Calculated properties

ZnPdRhY [F-43m, no. 216], (110)-oriented surface, 9.1 Å thick film | r²SCAN+D3(BJ)-ATM | work function: 3.47 eV
KRhTe2 [R3m] | r2SCAN meta-GGA | compression modulus: 46 GPa
AgInTe2 (silver indium ditelluride) [I-42d, no. 122], indium-site iron (FeIn), 1/10 substitution | mBEEF (remark: doubtful: it includes the strain energy of another functional's geometry) | substitutional energy: 1.25 eV
La5YC3Se3 [Cm] | DFT (PBEsol) | Γ-point frequency of the computational cell's topmost phonon branch: 395.3 cm⁻¹
CoIr7 [Fm-3m, no. 225] | PBEsol+DMFT | maximum dynamically screened moment of a d shell in the paramagnetic state: 0.717 μB | largest instantaneous d-electron local moment: 1.569 μB
wurtz-stannite CdAg2SiS4, cadmium-site tungsten (WCd), 1/4 substitution | r²SCAN+rVV10 | net spin magnetisation per cell: 2 μB | max. atomic spin moment m_s: 1.004 μB
Bi2NiF8 [C2/m, no. 12] | r²SCAN+rVV10 (remark: not the ground state) | ΔE_f: -2.45 eV atom⁻¹
AlGa2CuSr [I-4m2, no. 119], (100)-oriented surface, 10.5 Å thick film | WC (remark: doubtful: it includes the strain energy of another functional's geometry) | surface energy per unit area: 1.07 J/m²